Simulation summary

According to r2SCAN+rVV10, the band of the antisymmetric C-H stretch of CH3 bonded to N (the lower in wavenumber of 2 such; 5 modes per cell) at the reacting site after the step Hf-O-H* + Zr(NMe2)4 → Hf-O-Zr(NMe2)3* + HNMe2 (earlier: HfCl4 binds at O-H and loses Cl as HCl, then H2O replaces the grafted group's Cl with OH, releasing HCl (three times)) on hydroxylated α-cristobalite SiO2(101) (single silanols, 4.9 OH/nm²) (1.6 nm² cell) (remark: such values missed their lab check in r2SCAN+rVV10; the product may have lower forms) has a lower end of the band's harmonic frequency range of 2968 1/cm and a max. harmonic freq. in the band of 2987 1/cm.
According to RPBE//rev-vdW-DF2, the conversion of surface-bound Zn(C2H5)2 and WF6 into surface-bound Zn(C2H5)2F and WF5 on W(110) (remark: this method puts whole depositions too far uphill; an adsorbed state has a lower form, perhaps behind a barrier; an adsorbate has partly split) has a ΔE_rxn (species adsorbed separately) of -1.31 eV.